Computed values

Q: What does PET-OMAD-S (machine-learned potential) give for RuCoGa₂ (P4/mmm)?
A: The bulk modulus K is 191 GPa.